Computed values

3-layer stack of α-In2Se3-type Ga2Se3 (fourfold side down) in AbBcA BcCaB CaAbC stacking, bottom-up stacking notation, uppercase anions; rev-vdW-DF2 (remark: not checked against measurements; rough, as the gap is nearly or fully closed; a negative gap means that bands overlap); computed band gap -0.15 eV
bilayer of MoSiGeN4 (N-Si-N-Mo-N-Ge-N from the bottom) in AbBcBbA BaAcAaB stacking, bottom-up stacking notation, uppercase anions; optB86b-vdW (remark: not checked against measurements); computed band gap 0.76 eV
polar orthorhombic (Pca21) Hf0.5Zr0.5O2 with Y on 12.5% of the cation sites and F on 6.25% of the anion sites, fully relaxed Hf14Zr14Y4O60F4 supercell, one special quasi-random structure; DFT-HSE06 (remark: not checked against measurements); computed band gap (counting any defect levels) 5.76 eV
SrZrO3 perovskite with combined La_Sr and K_Sr substitution (1 and 1 per 8 f.u.), lowest-energy ordering sampled, stress-free Pm structure; DFT-PBEsol (remark: not checked against measurements); computed band gap 3.77 eV
wurtzite-structure AlN with an overall cation-site Y fraction of 25% and the dopants filling adjacent cation layers along c in turn, Al36Y12N48 cell at zero stress, most favorable ferroelectric switching path found without constraints in 48 formula units; HSE06 on r²SCAN+rVV10 geometries; computed band gap (at the transition state) 3.41 eV
layered hexagonal (held flat) AlN with Y on 8.33% of the cation sites, clamped to the wurtzite phase's (0001) plane at 0% biaxial strain, one quasi-random Al44Y4N48 cell; HSE06 on r²SCAN+rVV10 geometries (remark: this method missed its lab check); computed band gap (counting any defect levels) 3.82 eV
1L CuInP2Se6 (CuInP2S6 prototype), at -4% biaxial strain, relaxed from a polar start, dipole pointing down; HSE06 on r²SCAN+rVV10 geometries (remark: not checked against measurements; it has no polar well); computed band gap 1.85 eV
polar orthorhombic (Pca21) Hf0.5Zr0.5O2 with Ca on 6.25% of the cation sites and compensating vacancies on 3.12% of the O sites, (111) film at -2% biaxial strain, one quasi-random Hf15Zr15Ca2O62 cell, uniform polarization reversal with oxygen crossing the cation planes, through Pbcm; HSE06 on r²SCAN+rVV10 geometries; computed band gap (at the transition state) 5.01 eV
AbC AcB-stacked antiparallel heterobilayer of CdCl2 on SnSe2, atomic planes listed from the bottom, A/B/C for anions, layers strained to share one in-plane unit cell; optB86b-vdW (remark: not checked against measurements); computed band gap 0.73 eV
Hf0.5Zr0.5O2 in the polar orthorhombic Pca2_1 structure with Gd replacing 6.25% and Ge replacing 3.12% of the cations, charge-balanced by vacancies on 1.56% of the O sites, fully relaxed Zr15Hf14Gd2GeO63 supercell, one special quasi-random structure; DFT-HSE06 (remark: not checked against measurements; 4f levels left out); computed band gap (counting any defect levels) 5.24 eV
ZnS in the flat-layer P6_3/mmc-type hexagonal structure (planarity imposed), 4.17% of cation sites occupied by Cd, fully relaxed Zn46Cd2S48 supercell, one special quasi-random structure; HSE06 on r²SCAN+rVV10 geometries (remark: this method missed its lab check); computed band gap (counting any defect levels) 2.56 eV
AlN, layered hexagonal, buckling suppressed by constraint, cation-site dopants Sr (4.17%) and Ge (4.17%), fully relaxed Al44Sr2Ge2N48 supercell, one special quasi-random structure; HSE06 on r²SCAN+rVV10 geometries (remark: this method missed its lab check); computed band gap (counting any defect levels) 3.70 eV